Computed values

At the r2SCAN+D3(BJ) level, C8H6N2O2Se4 (P-1, no. 2) (+1.6% biaxial strain in the (100) plane) (remark: doubtful) shows an electron effective mass of 0.86 m_0.

According to rMS-RPBEl, CuAgSc2S3Te (Cm, no. 8) (on the lattice of CuAgAl2S3Te) has an electron effective mass of 0.67 m_0.

According to DFT (r2SCAN), ZnAl4Sb4S (R3m, no. 160) (on the lattice of ZnAl4As4S) has an electron effective mass of 0.24 m_0.

At the r2SCAN+D3(BJ) level, W2MoSe6 (P-6m2, no. 187) (-0.75% biaxial strain in the (0001) plane) shows an electron effective mass of 0.57 m_0.

According to mTASK, Ag2SnCl6 (R-3) (-2% biaxial strain in the (0001) plane) has an electron effective mass of 1.23 m_0.

According to MS1, RbIBr2 (R-3m, no. 166) (-1.2% uniaxial strain along [0001]) has an electron effective mass of 0.98 m_0.

According to rVV10, FeOCl (P2/c, no. 13) (on the lattice of FeOBr) (remark: doubtful: the gap is so narrow that the bands may be inverted) has an electron effective mass of 3.30 m_0.

At the r2SCAN+rVV10 level, C8H8N2Se2 (C2/c, no. 15) (at 3 GPa) shows an electron effective mass of 0.91 m_0.